Simulation summary

Task: estimate the r2SCAN result for an O atom (bonded to 2 In and 2 Ga; 3.95 Å from the defect) at interstitial H (charge +1; as a hydroxyl; nearest metals Ga at 2.5 Å, Ga at 2.5 Å, In at 2.7 Å, In at 2.7 Å and In at 3.0 Å) in amorphous phase of InGaZnO4 (3 K/ps quench) (remark: not checked against measurements; a learned potential made the glass; without the cell's charged background, about 0.2 eV higher per unit of positive charge; with the core hole its sign may differ).
Answer: initial-state O 1s binding-energy shift (relative to its element's mean in the defect-free film) 0.17 eV and initial-state O 1s binding-energy shift (relative to the same atom without the defect) 0.06 eV